{"compound": "ReO2F3", "space_group": "P21/c", "system": "Cl_O center (site 2 of 2), substituted fraction x = 1/16", "method": "PBEsol0", "remark": "doubtful", "computed largest gap near EF [eV]": 3.342}